Simulation summary

RPBE gives oxygen diffusion along the CSL heterointerface of Cu(111) and Ru(0001) (13:12 surface unit cells, twist angle 16.1°, in-plane strain in Ru of -2.7% and -2.7%) (remark: the same calculation in r2SCAN missed its lab check; an idealized interface) an energy barrier for interstitial oxygen migration parallel to [1̄01] of 0.91 eV and an energy barrier for interstitial oxygen migration parallel to [12̄1] of 0.91 eV.
r2SCAN-D4//ωB97X-D3(BJ) predicts that the product complex of the gas-phase reaction Hf(MeCp)2(CH3)2 + Si(NH2)4 → Hf(MeCp)(CH3)2(NH2) + Si(NH2)3(cyclo[C(CH3)CHCHCHCH]) (singlet; second reactant: a molecular model of an amino group; surface modeled: silicon nitride) (remark: not checked against measurements) has a H_rel (298 K, separated reactants as zero) of 83.3 kJ mol⁻¹.
HSE06 gives interstitial O near the interface of Al2O3 on GaN(0001) (2.9 Å into the amorphous Al2O3 from interface 2, the N face, (000-1), of GaN against Al2O3, bonded to 2 Al + 1 O at charge 0, bonded to 4 Al at charge -2, Fermi level at the VBM of GaN, against O2 molecules) (remark: one site in one model; not checked against measurements) a formation energy, charge state 0 of 1.00 eV.
DD-PBE0 on HSE06 geometries gives Ba on Hf's site next to Ta on Hf's site in monoclinic HfO2 (space group P21/c) (charge 0, spin 1/2, about C1 symmetry, nucleus: Ba with 8 O at 2.41 to 3.28 Å, part of the defect, 4.42 Å from the atom with the most spin) (remark: this charge is never the stable one; the isotropic part lacks core polarization) an isotropic ¹³⁷Ba hyperfine coupling a of 86.0 MHz and an anisotropic ¹³⁷Ba hyperfine parameter b (A∥ = a + 2b) of 28.2 MHz.
r2SCAN + one-dimensional multiphonon theory with HSE06 coupling gives a nearest-neighbor Hᵢ–Ti_Al pair in wurtzite aluminium nitride (spin state with total moment 0 μB for defect charge +2 and 1 μB for defect charge +1, metastable form of the defect at charge +2) (remark: one charge is never the lowest (negative U); the pair isn't bound at some charges; such values missed their lab check badly, and real capture can be far faster) a hole capture cross-section σp at room temperature via direct multiphonon emission, defect charge q = +1 before capture of 4.5e-23 cm².
r2SCAN ΔSCF on HSE06 geometries predicts that an O atom (bonded to 2 Ga at 1.81 to 1.86 Å and 1 Zn at 1.96 Å; 4.5 Å from the defect's centre; 2.3 Å into the amorphous In3GaZn2O8 from the interface) at an O vacancy with added NH (charge 0; 1.1 Å into the amorphous In3GaZn2O8 from the interface) in a stack of a-Al₂O₃/a-In₃GaZn₂O₈ stack (remark: atoms' shifts narrowly missed their lab check; one small model of the interface) has a defect-induced shift in the O 1s binding energy of the same atom of 0.05 eV.
PBEsol on HSE06 geometries gives a nearest-neighbor Si_C–Mg_Si pair in 4H-carborundum (4H polytype, charge -1, spin 1/2, on the quasi-cubic site of C and the quasi-cubic site of Si, about C3v symmetry, nucleus: C with 4 Si at 1.87 to 1.90 Å, 3.26 Å from the atom with the most spin, mean of 3 alike) a carbon-13 contact hyperfine coupling of 12.9 MHz, a ¹³C anisotropic hyperfine parameter b (A∥ = a + 2b) of 2.62 MHz and a ∫(ρ↑ − ρ↓) dV over the atom's Voronoi cell of 0.027 electrons.
harmonic transition-state theory on r2SCAN+rVV10//rev-vdW-DF2 predicts that HfH(NH)F(a) → HfH(NH)(a) + F(a) on HfN(100)-Hf/N (remark: the same calculation in rev-vdW-DF2 missed its lab check on barriers) has a log10 of the rate constant of the forward reaction in s⁻¹ at 200 °C of -0.5, a log10 of the rate constant of the forward reaction in s⁻¹ at 300 °C of 1.7, a log10 of the rate constant of the forward reaction in s⁻¹ at 400 °C of 3.3 and a base-10 logarithm of the per-site reverse rate constant in s⁻¹ at 300 °C and unit coverages of 4.6.
r2SCAN-D4/SMD//B3LYP-D4 gives the aqueous reaction of H₃PO₄ with SnF₃-NHSn(OH)₃ (a model cluster for the oxidised surface of tin nitride) that breaks the Sn–N bond (3 extra explicit H2O, [etchant] = 1 M, incoming ligand coordinates to the metal first) (remark: this method missed its lab check; the metal has fewer neighbors than in many solids, so may react far more easily than its film; the metal may hold too few waters; ωB97M-V's barriers on metals are below measured ones; forms with a further bridge, which can be much lower, were left out) a ΔG‡ at 25 °C (maximum rise in G from the reactants or any prior minimum) of 92.4 kJ mol⁻¹ and a log10 of the Eyring rate constant per bond (s⁻¹) at 25 °C and 1 M etchant of -3.4.
r2SCAN+rVV10 gives layered hexagonal (held flat) AlN with Mg on 16.7% of the cation sites and Sn on 16.7% of the cation sites (stress-free, one quasi-random Al32Mg8Sn8N48 cell) (remark: not checked against measurements) an energy referenced to the wurtzite polymorph of 219.6 meV per formula unit.
r2SCAN predicts that an O atom (bonded to 2 In and 2 Ga; to 2 In and 1 Ga without the defect; 3.15 Å from the defect) at interstitial H (charge -1; as a hydroxyl; nearest metals In at 2.6 Å, In at 2.6 Å, Ga at 2.7 Å, In at 2.7 Å and Ga at 3.0 Å) in amorphous In-Ga-Zn oxide (In:Ga:Zn = 3:2:1) (remark: such values missed their lab check; a learned potential made the glass; it may ionize in a larger cell; metals trap two of the electrons, and in HSE06 such forms are almost never as stable as charge +1) has a nuclear quadrupole coupling constant C_Q of ¹⁷O of -2.31 MHz and an electric field gradient asymmetry parameter of 0.89.
PW6B95-D3(BJ)//ωB97X-D3(BJ) gives the gas-phase ligand exchange MoH2(EtCp)2 + SiH3N(CH3)2 → MoH(N(CH3)2)(EtCp)2 + SiH4 (remark: not checked against measurements; part of the path wasn't followed, so the barrier may be higher) a ΔH‡ (298 K, singlet path, vs. separated reactants) of 198.5 kJ mol⁻¹.
r2SCAN on r2SCAN+rVV10 geometries predicts that an F atom (bonded to B; one of 3 alike) of intact adsorbed BF3 on Si0.5Ge0.5(100), with OH on each dimer's Si and H on its Ge, on alternate sides of the row (coverage 0.82 per nm²) (remark: one random arrangement of the alloy) has an atoms-in-molecules (AIM) charge on F in the ground state of -0.86 e, a net Bader charge of the core-ionized fluorine atom, core-hole charge included of -0.03 e, a gain in QTAIM electron population of the adsorbate due to the core hole (exaggerates the charge transfer) of 0.11 and a spread of the F 1s initial-state shifts across like atoms (highest minus lowest) of 0.20 eV.
r2SCAN+rVV10//rev-vdW-DF2 gives the reaction SiI2OCH(CH3)2* → CH3CH(CH3)O* + SiI2* on Si/Ti-terminated Ti5Si3(0001) (remark: the same calculation in rev-vdW-DF2 missed its lab check; run without spin, with rev-vdW-DF2's change with spin added; the program warned about an electronic state; the saddle has no imaginary mode on a rigid slab) an intrinsic activation energy of the surface step, from the adsorbed reactant of 1.23 eV.
DD-RSH-CAM gives a Pdᵢ center in alpha-quartz silicon(IV) oxide (space group P3₂21, trigonal) (remark: a lower state may be missing; less sure for a partly filled d or f shell; a charge may not be stable; the carriers may be the host's own; the host's gap may be too wide; this method missed its lab check) a (3+/2+) charge transition level above the VBM of 0.01 eV and a (3+/2+) charge transition level below the CBM of 10.95 eV.
LC-ωPBE-D3(BJ)/SMD//B3LYP-D4 predicts that the aqueous oxidation of the Ge-Ge bond of GeH(GeH3)(OH)-GeH3 (a cluster model of germanium) by H2O2 with F⁻ (3 further explicit waters, etchant at 1 mol/L, its parts already together, an alternative to the lowest path found, multistep oxidation) (remark: this method missed its lab check; ωB97M-V's barriers for Ge and SiGe are far above those from measured etch rates) has a ΔG‡ at 25 °C (maximum rise in G from the reactants or any prior minimum) of 178.8 kJ mol⁻¹.
PBEsol at r2SCAN's lattice predicts that a nearest-neighbor Hᵢ–v_O pair in cubic scandium(III) oxide (space group Ia3̄, cubic) (charge -1, C1 symmetry, local vibrational mode: the 3rd highest of 3) has a harmonic vibrational frequency (80-site supercell, single k-point) of 738 cm^-1.
G0W0@ωB97X-D3(BJ)//ωB97X-D3(BJ) gives gaseous MoCl2(NH2) (name: amidodichloromolybdenum) (remark: not checked against measurements) a binding energy of occupied level 13, counted from the highest, with levels of like energy grouped of 13.4 eV, a binding energy of occupied level 14, counted from the highest, with levels of like energy grouped of 14.8 eV, a binding energy of occupied level 15, counted from the highest, with levels of like energy grouped of 17.5 eV, a binding energy of occupied level 16, counted from the highest, with levels of like energy grouped of 24.2 eV and a binding energy of occupied level 17, counted from the highest, with levels of like energy grouped of 27.0 eV.
BEEF-vdW on rescaled rev-vdW-DF2 geometries gives the Al-terminated NiAl(100) slab with Nb substituted at one Al site 2.9 Å below the surface (remark: the same calculation in rev-vdW-DF2 missed its lab check on pure metals) a segregation energy E_seg with respect to the same type of site at a depth of 5.7 Å (negative if this site is favoured) of -0.22 eV.
ωB97X-D3(BJ) predicts that the transition state for formation of Hf(SiHCl₂)I₃ and HI from HfI₄ and SiH₂Cl₂ by homogeneous vapor-phase silylation (along the singlet reaction coordinate) has an imaginary frequency magnitude of 404 cm^-1, a r(Hf–Cl) for the extra bond linking the two reactants of 2.69 Å, a Hf–Cl Mayer BO (additional inter-reactant bond) of 0.43 and a total Hirshfeld charge of the reactant 1 fragment of 0.01 e.
LAK on r2SCAN geometries gives an In atom (bonded to 5 O at 2.07 to 2.15 Å) (the higher in coupling of 2 such) in amorphous In-Zn-O with In:Zn = 5:1 (defect-free, melt-quenched sample 4) (remark: such values missed their lab check, which had only other elements; a learned potential made the glass) a ¹¹⁵In quadrupolar coupling constant C_Q of 218 MHz.
HSE06 gives a nearest-neighbor v_O–Sc_Zr pair in monoclinic zirconium oxide (space group P2₁/c, monoclinic) (charge +2, spin 1/2, on the O site with 3 Zr at a mean 2.09 Å, about C1 symmetry, nucleus: O with 1 Sc at 2.17 Å and 2 Zr at 2.22 to 2.36 Å, with the most spin) an integrated p spin density inside the atomic PAW sphere of 0.641 electrons.
r2SCAN with semicore states gives an O atom (bonded to 1 Ga and 2 Zn at 1.80 to 1.94 Å) in amorphous Ga-Zn-O with Ga:Zn = 1:1 (defect-free, melt-quenched sample 8) (remark: such values missed their lab check; a learned potential made the glass) a nuclear quadrupole coupling constant C_Q of ¹⁷O of 4.09 MHz.
HSE06 gives interstitial H near the HfSiO₄/Si(001) interface (6.8 Å into the amorphous HfSiO4 from interface 1, the upper (001) face of Si against HfSiO4, bonded to 1 O at charge +1, bonded to 1 Hf at charge -1) (remark: one site in one model; this method missed its lab check) a (+1/-1) charge transition level above the Si VBM of 0.92 eV, a separation of the Si conduction-band bottom from the +1/-1 charge-state transition level, E_CBM − ε of 0.20 eV, an ε(+1/-1) − E_VBM, a-HfSiO₄ of 3.86 eV and a CTL (+1/-1) depth below the a-HfSiO₄ CBM of 2.04 eV.